{"compound": "clean Ru(0001) surface", "system": "tris(acetylacetonato)rhodium adsorbed on a full inhibitor layer of (dimethylamino)trimethylsilane (bound by SiMe3(NMe2) → SiC5H14N* + ½ H2; 1.9 per nm²), 1.57 nm² cell", "method": "r²SCAN+rVV10", "nearest-neighbour distance from the molecule's C to inhibitor H [Å]": 2.47, "precursor Rh height relative to the top of the undisturbed layer (highest heavy atom) [Å]": 2.8, "Bader charge of the adsorbate [e]": -0.01}
{"compound": "clean W(110) surface", "system": "isopropoxodimethylaluminium adsorbed on a full inhibitor layer of butanethiol (bound by BuSH → C4H9S* + ½ H2; 6.1 per nm²), less one molecule per cell,, 1.48 nm² cell, gas at 10 Pa", "method": "transition-state theory on rev-vdW-DF2//r²SCAN+rVV10", "remark": "not checked against measurements; the reference layer relaxed to a lower form; with estimated vibrations", "log10(θ) at adsorption-desorption equilibrium for the intact molecule, 250 °C, reactions ignored": -9.5}
{"compound": "a-Al2O3 (7.2 OH/nm²)", "system": "trimethylindium adsorbed on a full inhibitor layer of (dimethylamino)trimethylsilane (bound by SiMe3(NMe2) + H* → SiC3H9* + C2H7N; 2.7 per nm²), less one molecule per cell,, 1.11 nm² cell", "method": "transition-state theory on optB88-vdW//r²SCAN+rVV10", "remark": "not checked against measurements; one patch of a glass that a learned potential made; the slab has a lower form; with estimated vibrations", "Arrhenius activation energy of molecular desorption at 250 °C [eV]": 1.33, "log10[k_des,mol (s⁻¹)] at 150 °C": 4.0, "log10[k_des,mol (s⁻¹)] at 250 °C": 7.1, "log10[k_des,mol (s⁻¹)] at 350 °C": 9.1}
{"compound": "a-SiO2 (4.1 OH/nm²)", "system": "reaction [C8H17O3P]H* + MoO2Cl2 → [C8H17O3P]MoO2Cl* + HCl at a full inhibitor layer of octylphosphonic acid (bound by OctPO3H2 + OH* → PC8H18O3* + H2O; 4.1 per nm²), 1.45 nm² cell, gas at 10 Pa", "method": "transition-state theory on rev-vdW-DF2//r²SCAN+rVV10", "remark": "not checked against measurements; a chelated product may be lower; one patch of a glass that a learned potential made; the separated products may be too high; the slab has a lower form; with estimated vibrations", "Arrhenius activation energy for desorption of the gaseous product at 400 °C [eV]": 0.53, "log10(k_des/s⁻¹) of the gaseous product at 400 °C": 12.0}
{"compound": "clean Cu(111) surface", "system": "reaction HfCp(OMe)3 → Hf(C5H5)(OMe)2* + OMe* (HfCp(OMe)3 = (cyclopentadienyl)trimethoxohafnium) at a full inhibitor layer of aniline (bound by aniline → C6H6N* + ½ H2; 5.4 per nm²), 1.48 nm² cell, gas at 10 Pa", "method": "transition-state theory on optB88-vdW//r²SCAN+rVV10", "remark": "not checked against measurements; a structure isn't fully relaxed; a surface atom is drawn up, over an unknown barrier; from a constrained structure, not a true saddle; with estimated vibrations", "log10 k_fwd (k_fwd in s⁻¹, adsorbed reactant) at 250 °C": -18.2}
{"compound": "a-HfO2 (6.7 OH/nm²)", "system": "reaction O-[C3H9Si]* + ZrCp(NMe2)3 → O-Zr(C5H5)(NMe2)2* + [C3H9Si]NMe2 (ZrCp(NMe2)3 = (cyclopentadienyl)tris(dimethylamido)zirconium) at a full inhibitor layer of (dimethylamino)trimethylsilane (bound by SiMe3(NMe2) + H* → SiC3H9* + C2H7N; 2.5 per nm²), less one molecule per cell,, 1.19 nm² cell", "method": "HSE06-D3(BJ)//r²SCAN+rVV10", "remark": "not checked against measurements; one patch of a glass that a learned potential made", "reaction energy from the separated reactants to the adsorbed products [eV]": -1.62, "ΔEr for non-interacting reactants going to non-interacting products [eV]": -0.78}
{"compound": "OH-terminated a-MoO3 (4.1 OH/nm²) as a model for molybdenum native oxide", "system": "tetrakis(dimethylamido)hafnium adsorbed on a full inhibitor layer of bis(dimethylamino)dimethylsilane (bound by SiMe2(NMe2)2 + H* → SiC4H12N* + C2H7N; 2.0 per nm²), 1.46 nm² cell", "method": "rev-vdW-DF2//r²SCAN+rVV10", "remark": "not checked against measurements; includes a rearrangement of the surface; one patch of a glass that a learned potential made", "adsorption energy of the intact molecule, negative when bound [eV]": -0.92}
{"compound": "clean Cu(111) vs. amorphous Ta2O5 with 4.7 OH/nm²", "system": "initial uptake of dimethylbis(methylcyclopentadienyl)hafnium with no inhibitor, precursor at 10 Pa", "method": "transition-state theory on r²SCAN+rVV10 (no better than guessing on published processes)", "remark": "this method missed its lab check on sticking probabilities; first steps on ideal surfaces, not a film's selectivity; one patch of a glass that a learned potential made; the limits are for a further step that takes 1 s or no time; the slab has a lower form; this approach missed its lab check on selectivity; uptake on Cu(111) may be too high; uptake on Ta2O5 may be too high", "lower limit of log10 r_uptake(Cu(111)) − log10 r_uptake(Ta2O5) at 150 °C": -4.6, "lower limit of log10 r_uptake(Cu(111)) − log10 r_uptake(Ta2O5) at 250 °C": -4.6, "lower limit of log10 r_uptake(Cu(111)) − log10 r_uptake(Ta2O5) at 350 °C": -4.5, "upper estimate of log10 of the uptake rate on Cu(111) relative to Ta2O5 at 150 °C": 0.0, "upper estimate of log10 of the uptake rate on Cu(111) relative to Ta2O5 at 250 °C": -2.1, "upper estimate of log10 of the uptake rate on Cu(111) relative to Ta2O5 at 350 °C": -2.8}
{"compound": "pristine TiC(100)", "system": "tetrakis(dimethylamido)hafnium adsorbed on a full inhibitor layer of butanethiol (bound by BuSH → C4H9S* + H*; 2.5 per nm²), less one molecule per cell,, 1.21 nm² cell, gas at 10 Pa", "method": "transition-state theory on rev-vdW-DF2//r²SCAN+rVV10", "remark": "not checked against measurements; crowded by its periodic images; with estimated vibrations", "log10(θ) at adsorption-desorption equilibrium for the intact molecule, 250 °C, reactions ignored": -1.6}
{"compound": "clean Rh(111) surface", "system": "reaction [C6H5N]H* + Ru(EtCp)2 → [C6H5N]Ru(EtCp)* + EtCpH (Ru(EtCp)2 = bis(ethylcyclopentadienyl)ruthenium) at a full inhibitor layer of aniline (bound by aniline → C6H6N* + ½ H2; 3.0 per nm²), less one molecule per cell,, 0.99 nm² cell, gas at 10 Pa", "method": "transition-state theory on optB88-vdW//r²SCAN+rVV10", "remark": "not checked against measurements; an unconfirmed saddle; its electronic state is in doubt; r2SCAN+rVV10's magnetism here may be an artefact; the separated products may be too high; with estimated vibrations", "log10 of the site-normalised net rate (s⁻¹) at 150 °C, parallel reactions not considered": -12.1, "log10 of the site-normalised net rate (s⁻¹) at 250 °C, parallel reactions not considered": -10.0, "log10 of the site-normalised net rate (s⁻¹) at 350 °C, parallel reactions not considered": -8.6}
{"compound": "pristine TiN(100)", "system": "reaction Ru(EtCp)2 → C14H17Ru* + H* (by C-H scission, on the surface's metal atoms; Ru(EtCp)2 = bis(ethylcyclopentadienyl)ruthenium) at a full inhibitor layer of (dimethylamino)dimethyl(octyl)silane (bound by SiMe2(nOct)(NMe2) → SiC12H28N* + ½ H2; 1.1 per nm²), less one molecule per cell,, 1.78 nm² cell, gas at 10 Pa", "method": "transition-state theory on r²SCAN+rVV10", "remark": "not checked against measurements; its electronic state is in doubt; with estimated vibrations", "Arrhenius activation energy of the surface reaction starting from the adsorbed state at 250 °C [eV]": 1.39, "log10 of the first-order pre-exponential factor for reaction of the adsorbed species in s⁻¹ at 250 °C": 13.5, "log10 k_fwd (k_fwd in s⁻¹, adsorbed reactant) at 250 °C": 0.1, "base-10 logarithm of the reverse rate coefficient in s⁻¹ at 250 °C": 4.3, "log10 γ (γ = reaction probability per collision) at 250 °C": -6.9}
{"compound": "clean Pt(111) surface", "system": "H2O adsorbed on a full inhibitor layer of acetylacetone (enol) (bound by Hacac → C5H7O2* + ½ H2; 2.4 per nm²), 1.67 nm² cell", "method": "rev-vdW-DF2//r²SCAN+rVV10", "remark": "r2SCAN+rVV10 missed its lab check on layers' densities and losses", "adsorption energy of the intact molecule, negative when bound [eV]": -0.33}
{"compound": "bare Co(0001) versus amorphous SiO2 with 4.1 OH per nm²", "system": "initial uptake of bis(cyclopentadienyl)dimethylhafnium with no inhibitor, precursor at 10 Pa", "method": "transition-state theory on rev-vdW-DF2//r²SCAN+rVV10 (no better than guessing on published processes)", "remark": "this method missed its lab check on sticking probabilities; first steps on ideal surfaces, not a film's selectivity; one patch of a glass that a learned potential made; the slab has a lower form; this approach missed its lab check on selectivity; uptake on Co(0001) may be too high", "log10(R_Co(0001)/R_SiO2) for uptake at 150 °C": 0.0, "log10(R_Co(0001)/R_SiO2) for uptake at 250 °C": 0.1, "log10(R_Co(0001)/R_SiO2) for uptake at 350 °C": 0.4}
{"compound": "Mo(110), with half a layer of O in threefold hollows (2×1)", "system": "reaction [C4H9S]* + MoCl5 → Cl* + [C4H9S]MoCl4* at a full inhibitor layer of butanethiol (bound by BuSH → C4H9S* + ½ H2; 5.0 per nm²), less one molecule per cell,, 1.82 nm² cell", "method": "optB88-vdW//r²SCAN+rVV10", "remark": "not checked against measurements; the reference layer relaxed to a lower form; the top may be a constrained point on the way into the layer", "energy of the transition state with respect to the separated reactants [eV]": -1.26}
{"compound": "disordered RuO2/Ru(0001) with 3.8 OH nm⁻², a stand-in for ruthenium's native oxide", "system": "reaction C2H3O2* → CH3* + CO2 at a full inhibitor layer of acetic acid (bound by AcOH + OH* → C2H3O2* + H2O; 3.8 per nm²), 1.57 nm² cell", "method": "transition-state theory on r²SCAN+rVV10", "remark": "this method missed its lab check on layers' densities and losses; one patch of a glass that a learned potential made", "Arrhenius activation energy for desorption of the gaseous product at 250 °C [eV]": 0.62, "log₁₀ of the Arrhenius prefactor for desorption of the gaseous reaction product, in s⁻¹, at 250 °C": 15.3, "log10(k_des/s⁻¹) of the gaseous product at 250 °C": 9.3}
{"compound": "bare cubic TaN(100), distorted", "system": "reaction Ru(EtCp)2 → C14H17Ru* + H* (by C-H scission, on the surface's metal atoms; Ru(EtCp)2 = bis(ethylcyclopentadienyl)ruthenium), 1.54 nm² cell, gas at 10 Pa", "method": "transition-state theory on optB88-vdW//r²SCAN+rVV10", "remark": "r2SCAN+rVV10 missed its lab check on sticking probabilities; a higher saddle may lie on the way; a structure isn't fully relaxed; its electronic state is in doubt; the ideal slab's distortion is peculiar to this cell; with estimated vibrations", "log10 k_fwd (k_fwd in s⁻¹, adsorbed reactant) at 250 °C": 3.0}